Calculated properties

PET-MAD-S 1.6 (machine-learned potential) predicts that the Ag_Mg defect in CaMg2Ir in Cmcm (sublattice concentration 1/16) has a ΔE_sub of 0.53 eV.
r²SCAN gives a neutral Te-on-Ni antisite in NiTeO2 in R-3m (32-atom cell) (remark: doubtful) a total spin moment m_s of the cell of 1.913 Bohr magnetons.